Simulation summary

Calculations on Ta4SiSe8 (F-43m, No. 216) with DFT (PBEsol) yield a V/N of 21.0 Å3/atom. Calculations on LaYMg2Cd4 (P4/mmm, No. 123) with hybrid DFT (HSE06) yield a V/N of 24.5 Å3/atom. With DFT (PBEsol), we obtain for MgAgInSe2S (Cm, No. 8) a V/N of 25.7 Å3/atom. With DFT (r2SCAN), we obtain for In3Al2As4Sb (Imm2, No. 44) a V/N of 27.3 Å3/atom. With DFT (PBEsol), we obtain for GdAuSn (P6_3mc, No. 186) a V/N of 23.2 Å3/atom. Calculations on Mo2Cr3Fe (R-3m) with DFT (r2SCAN) yield a V/N of 12.6 Å3/atom. With PET-OMat-S+D3(BJ) (machine-learned potential), we obtain for Cd8Mg2SeSTe8 (P1, No. 1) a V/N of 32.5 Å3/atom. Calculations on Sr2Ca2Bi2S (I4/mmm, No. 139) with PET-MAD-S 1.6 (machine-learned potential) yield a V/N of 34.4 Å3/atom.